Computed values

When CH2CH* → CH2C* + H* on the Al-terminated Ni2Al3(10-11) surface is calculated with rev-vdW-DF2 (remark: not checked against measurements), the ΔE_r (each adsorbed species calculated separately) is -0.27 eV. When a vanadium substitutional on titanium in anatase titanium dioxide (No. 141) (charge 0, spin 1/2, about Cs symmetry, nucleus: O with 2 Ti at 1.91 to 1.96 Å and 1 V at 2.00 Å, 2.0 Å from the atom with the most spin) is calculated with r²SCAN on HSE06 geometries, the ¹⁷O C_Q is -1.71 MHz and the net unpaired spin inside the atomic Voronoi polyhedron is -0.003 electrons. We ran ωB97M-V/C-PCM//B3LYP-D4 on Ge-O bond breaking by F⁻(aq) in SiGe modeled as a GeH(SiH3)2-OH cluster (3 added explicit waters, c(etchant) = 1 mol/L, along the associative path) (remark: this method missed its lab check; rough, as its top isn't a saddle) and found that its maximum Gibbs energy rise from the reactants or any minimum to a later transition state at 25 °C is 84.3 kJ/mol and its log10 of the Eyring rate constant per bond (s⁻¹) at 25 °C and 1 M etchant is -2.0. We ran rev-vdW-DF2 on the elementary step N2O* → NO* + N* on the Ir(111) surface precovered by 2.5 Me-amd nm⁻² (1.61 nm² cell, Me-amd: N,N'-dimethylacetamidinate) (remark: this method missed its lab check on clean surfaces' barriers; the barrier may be too high, as the path starts above the reactants' lowest state; the clean surface's cell may differ in width) and found that its difference in gas-referenced transition-state energy between the covered and clean surfaces (covered − clean) is -0.13 eV. We ran r²SCAN+rVV10 on a surface Si atom (bonded to 3 Si, and to Zr of the adsorbate; 1.1 Å below the adsorbate-free surface's top heavy atom) beside reacted ZrCl4 (split into Cl3Zr (on Si) and Cl (on Si)) on bare Si(111), with adatoms and rest atoms (2×2) (coverage 0.65 per nm²) (remark: the real surface's full reconstruction is left out; other products may be lower) and found that its shortest Si–Si bond length is 2.40 angstrom, its longest Si–Si bond length is 2.41 angstrom and its silicon–zirconium bond distance to the adsorbate is 2.87 angstrom. When the aqueous etching reaction in which HF acts with HCl to split the Si–N bond of Si(NH2)2(OH)-N(SiH3)2 (a model cluster for Si3N4) (explicit solvation by 3 extra waters, 1 molar etchant in preassociated form, associative channel) is calculated with ωB97M-V/C-PCM//B3LYP-D4 (remark: this method missed its lab check; probably overstates the barrier, as another protonated group would leave first; ωB97M-V's Si-N barriers are far below those from measured etch rates), the maximum Gibbs energy rise from the reactants or any minimum to a later transition state at 25 °C is 60.9 kJ/mol and the log10(k_Eyring/s⁻¹) per bond at 25 °C with 1 mol/L pre-associated etchant is 2.1. We ran r²SCAN+rVV10 on the band of the bend of OH bonded to Hf and Si (mixed with the Si-O stretch of OH bonded to Si; one mode per cell) at the reacting site before the step O-H* + O-Hf(OMe)3* → (O)2Hf(OMe)2* + MeOH (earlier: Hf(OMe)4 monomer binds at O-H and loses OMe as MeOH) on OH-terminated amorphous SiO2 (4.1 OH nm⁻²) (cell area 1.5 nm²) (remark: one small patch, and a learned potential made the glass) and found that its participation of the named motion in the band is 58 %. When a W_{Al} center in Al2SbAs (No. 115) (ordered alloy) is calculated with r²SCAN+rVV10, the Bader charge on W for defect charge state q = +1 is 0.79 e and the Bader charge on W for defect charge state q = 0 is 0.69 e. When Ga on Al's site next to La on Al's site in α-Al2O3 (R-3c) (charge -1, spin 1/2, about C1 symmetry, nucleus: O with 3 Al at 1.79 to 1.91 Å and 1 Ga at 2.00 Å, 2.0 Å from the atom with the most spin) is calculated with HSE06 (remark: this charge is never the stable one), the p-orbital spin population in the atom's PAW sphere is 0.069 electrons. When a Pt_{Si} center in zirconium silicate (ZrSiO4) (No. 141) is calculated with r2SCAN, the Bader charge on Pt for defect charge state q = +1 is 1.68 e, the Bader charge on Pt for defect charge state q = 0 is 1.46 e, the Bader charge on Pt for defect charge state q = -1 is 1.20 e, the Bader charge on Pt for defect charge state q = -2 is 0.87 e, the Bader charge on Pt for defect charge state q = -3 is 0.46 e and the Bader charge on Pt for defect charge state q = -4 is 0.13 e. We ran PBEsol on HSE06 geometries on a vanadium substitutional in germanium (Ge) (at the measured lattice, charge -1, spin 1, about Td symmetry, nucleus: Ge with 3 Ge at 2.44 Å and 1 V at 2.47 Å, 2.47 Å from the atom with the most spin, mean of 4 alike) (remark: the isotropic part lacks core polarization) and found that its isotropic ⁷³Ge hyperfine constant is 20.8 MHz and its ⁷³Ge axial hyperfine parameter b (defined by A∥ = a + 2b) is 0.88 MHz. When the reactant complex of the gas-phase protolysis TaH2Cp2(OH) + H2O → TaHCp2(OH)2 + H2 (spin multiplicity 1) is calculated with ωB97X-D3(BJ), the S_rel (298 K, 1 bar, separated reactants as zero) is -131.4 J/(mol K) and the sum of Hirshfeld atomic charges Σq over the fragment from reactant 1 is 0.08 e. When a Cl atom (in Cl5W; bonded to W; Cl-W 2.32 Å; one of 2 alike) of reacted WCl6 (split into Cl5W (on Hf and O) and Cl (on Hf)) on hydroxylated m-HfO2(-111) slab with 2.3 singly coordinated and 2.3 bridge-bonded OH groups per nm² of surface (adsorbed at a surface density of 0.76 × 10¹⁴ per cm²) is calculated with PBEsol ΔSCF on r²SCAN+rVV10 geometries (remark: not checked against measurements; other products may be lower; less sure, as electrons probably drifted into a level that the hole pulls down), the ΔBE(Cl 2p3/2) vs. Cl bonded to W in WCl6(g) is -1.90 eV. We ran PBE0-D3(BJ)/SMD//B3LYP-D4 on the aqueous cleavage of the Si-N bond of Si(OH)3-NHSiH3 (a cluster model of silicon nitride) by OH⁻ (1 further explicit water, etchant at 1 mol/L, associative path) (remark: this method missed its lab check; in ωB97M-V/SMD it lies below a neighboring minimum, so is no barrier from that side; with so few waters the separated reactants lie too high, so the etchant seems too reactive) and found that its ΔG(TS3, Si–N cleavage + H transfer) vs. separated reactants at 25 °C is 18.4 kJ/mol. We ran ωB97M-V//ωB97X-D3(BJ) on the gas-phase dissociation Pt(NH2)(acac)⁺ → Pt(acac) + NH2⁺ (acac: acetylacetonato) (remark: not checked against measurements) and found that its 0 K dissociation energy is 7.06 eV. We ran r²SCAN+rVV10//rev-vdW-DF2 on Si2H6* dissociation to SiH3SiH2* + H* over Si-precovered, Si-terminated tetragonal WSi2(112) (14.5 adatoms/nm²) (surface cell area 1.24 nm²) (remark: not checked against measurements; the surface itself rearranges; the layer rearranges into a lower form than its reference; an adsorbed state may be short-lived; the search may have missed a lower arrangement of the layer) and found that its ΔE_r (each adsorbed species calculated separately) is -1.36 eV. When the HF-assisted H2O2 oxidation of the Si-Si bond of the Si model cluster SiHF2-SiH3 in aqueous solution (multi-step oxidation pathway, 3 extra explicit waters, 1 mol L⁻¹ pre-associated etchant) is calculated with DLPNO-CCSD(T)/CBS//B3LYP-D4 plus ωB97M-V/SMD solvation (remark: this method missed its lab check), the maximum Gibbs energy rise from the reactants or any minimum to a later transition state at 25 °C is 62.7 kJ/mol and the log10(k_Eyring/s⁻¹) per bond at 25 °C with 1 mol/L pre-associated etchant is 1.8. When zirconium nitride (ZrN) (No. 225) (constant hydrostatic P = 8 GPa, tension ∥ [111], other σ_ij relaxed, σ and ε referenced to the state under P alone) is calculated with r2SCAN, the lateral strain normal to both the tensile axis and [1-10] at 15% elongation is -3.5 %, the lateral strain normal to both the tensile axis and [1-10] at 17.5% elongation is -3.8 % and the lateral strain normal to both the tensile axis and [1-10] at 20% elongation is -4.1 %. We ran ωB97M-V/C-PCM//B3LYP-D4 on the aqueous SiH2(GeH3)-GeH3 + HF reaction (Si–Ge cleavage, SiGe cluster model) (1 additional explicit water molecule(s), etchant 1 mol/L, associative pathway) (remark: this method missed its lab check; ωB97M-V's barriers for Ge and SiGe are far above those from measured etch rates) and found that its maximum Gibbs energy rise from the reactants or any minimum to a later transition state at 25 °C is 161.7 kJ/mol and its log10 of the Eyring rate constant per bond (s⁻¹) at 25 °C and 1 M etchant is -15.5. When the reaction Rh(cod)(Cp)* → Rh(cod)* + (Cp)* on Rh(111) precovered with 7.6 CO per nm² (1.57 nm² cell, cod: 1,5-cyclooctadiene) is calculated with harmonic transition-state theory on optB88-vdW//rev-vdW-DF2 (remark: the same calculation in rev-vdW-DF2 missed its lab check on clean surfaces' barriers; the path may rise further; only an estimate, as no saddle converged; may be too fast, as any rise to the separated fragments isn't counted), the log10(k_1/s⁻¹), forward step, T = 200 °C is 8.9, the log10(k_1/s⁻¹), forward step, T = 300 °C is 9.5 and the log10(k_1/s⁻¹), forward step, T = 400 °C is 9.9. We ran ωB97X-D3(BJ) on the gas-phase ligand exchange via proton transfer Ga(CH3)3 + CH3C(O)OH → Ga(CH3C(O)O)(CH3)2 + CH4 and found that its entropy change of the reaction at 298 K and 1 bar is -43.5 J/(mol K) and its zero-point vibrational energy contribution to the heat of reaction is 0.1 kJ/mol. We ran B2GP-PLYP-D3(BJ)//ωB97X-D3(BJ) on gaseous Pd(OH)(dmap) (name: (1-dimethylamino-2-propoxo)(hydroxo)palladium) and found that its electronic energy difference (triplet minus singlet) is 0.54 eV. We ran r²SCAN on r²SCAN+rVV10 geometries on a C atom (in C5MoO5; bonded to O and Mo) of reacted Mo(CO)6 (split into C5MoO5 (on Pt) and CO (on Pt)) on bare Pt(111) slab (adsorbed at a surface density of 0.94 × 10¹⁴ per cm²) (remark: other products may be lower) and found that its ground-state q_Bader(C) is 1.01 e. When the transition state in the aqueous cleavage of the Cd-S bond of Cd(OH)(H2O)2-SH (a cluster model of CdS) by H3PO4 (3 further explicit waters, etchant at 1 mol/L, direct path with no adduct; at this point: 2 Cd-O bonds form and Cd-S breaks) is calculated with ωB97M-V/SMD//B3LYP-D4, the Cd–S(leaving group) Wiberg bond index is 0.08, the intrinsic atomic orbital (IAO) charge on the Cd center is 1.57 e and the intrinsic atomic orbital (IAO) charge of the departing sulfur is -0.78 e. When a Pt_{Al} center in luzonite Ga3AlAs4 (No. 215) (ordered alloy) is calculated with DD-RSH-CAM (remark: a lower state may be missing), the zero-phonon transition energy for electron capture by the q = 0 defect is 1.05 eV, the d_FC (electron capture, initial charge state 0) is 0.17 eV, the mean energy of the phonons coupled to electron capture by a center of charge 0 is 20 meV, the HR factor S, lower limit (e⁻ capture, charge state 0) is 8.4, the classical electron capture barrier ΔE_b (initial charge 0) is 1.11 eV and the PL band maximum ħω_max for radiative capture of a CBM electron in charge state 0 is 0.88 eV. When scandium diffusion by exchange with a vacancy in zirconium carbide (ZrC) (No. 225) (substitutional on the Zr site, paired with V_Zr) is calculated with PBEsol on r²SCAN geometries (remark: not checked against measurements; a lower path may be missing; activation energies built on it missed their lab check), the migration barrier in all three dimensions is 5.99 eV and the highest transition-state energy among the impurity hops, referenced to the ground-state impurity–vacancy complex is 4.74 eV. When the reaction Ga(OH)* + Cl* + H2O(g) → Ga(OH)2* + HCl(g) at a top Ga atom (originally bonded to 3 N and 2 Cl) on GaN(0001) at θ(Cl) = 0.75 ML with respect to top-layer Ga (1.05 nm² surface cell) is calculated with HSE06-D3(BJ)//r²SCAN+rVV10 (remark: not checked against measurements; the polar slab has an unscreened field), the reaction energy of ligand uptake is 0.40 eV. We ran binary-encounter-Bethe (BEB) theory on G0W0 levels//ωB97X-D3(BJ) on gaseous Zn(allyl)2 (name: bis(allyl)zinc) (remark: not checked against measurements) and found that its ⟨σ_ion v⟩ for Maxwellian electrons at kT_e = 2 eV is 7.6e-16 m³/s, its ⟨σ_ion v⟩ for Maxwellian electrons at kT_e = 3 eV is 5.1e-15 m³/s, its ⟨σ_ion v⟩ for Maxwellian electrons at kT_e = 5 eV is 2.9e-14 m³/s and its ⟨σ_ion v⟩ for Maxwellian electrons at kT_e = 10 eV is 1.4e-13 m³/s. We ran r²SCAN + T-matrix and Boltzmann transport on a vanadium substitutional on gallium in β-gallium(III) oxide (1×10²⁰ defects per cm³ on octahedral gallium sites, each of charge +2, ignoring scattering by free electrons and holes, mean over crystal directions) (remark: this method missed its lab check on dopants that give free carriers; the defect's scattering is probably a little low; the change in the bonds probably reaches beyond the atoms calculated; probably a little high, from the phonon mesh) and found that its reduction in lattice thermal conductivity at 300 K is 19 % and its defect contribution to the thermal resistivity at 300 K is 13 m K/kW. We ran r²SCAN+rVV10//rev-vdW-DF2 on Si2Cl6(ads) → 2 SiCl3(ads) on NbSi2(10-12) (Si-terminated) with a preadsorbed Si coverage of 13.7 nm⁻² (surface cell area 1.53 nm²) (remark: the same calculation in rev-vdW-DF2 missed its lab check on clean surfaces' barriers; the layer has a lower arrangement that the search missed; DFT didn't follow the whole path) and found that its activation barrier relative to the adsorbed reactant is 0.81 eV and its transition-state energy referenced to the vapour-phase reactant is 0.21 eV. When an O atom (bonded to 2 Ga and 2 Zn; 3.96 Å from the defect) at interstitial H (charge -1; as a hydroxyl; nearest metals Ga at 2.3 Å, Zn at 2.4 Å, Zn at 2.6 Å, Zn at 2.7 Å and Zn at 3.0 Å) in amorphous ternary oxide containing gallium and zinc in a mole ratio of 1 to 2 is calculated with LAK on r²SCAN geometries (remark: such values missed their lab check; a learned potential made the glass; metals trap two of the electrons, and in HSE06 such forms are almost never as stable as charge +1; includes a lasting rearrangement of the glass), the ¹⁷O quadrupolar coupling constant C_Q is 2.89 MHz. We ran HSE06 on r²SCAN geometries on Zn2SnO4 (P4122) with Ta on 6.25% of the Zn sites (1.5×10²¹ cm⁻³) (periodic array of neutral dopants, site beside 6 O, at the undoped r2SCAN lattice, site symmetry 1, no spin-orbit coupling) (remark: not checked against measurements) and found that its calculated second-lowest majority-spin in-gap impurity band, mean energy above the VBM is 2.35 eV, its calculated lower edge of the second-lowest majority-spin in-gap impurity band relative to the valence band maximum is 2.04 eV, its calculated top of the second-lowest majority-spin impurity band in the band gap, measured from the valence-band maximum is 2.44 eV, its electron occupancy of the next-to-lowest majority-spin impurity band in the gap is 100 %, its localisation on Ta of the next-to-lowest majority-spin impurity band in the gap is 8 % and its site-projected weight on the neighbors of Ta (second in-gap impurity band from the bottom, majority spin) is 30 %.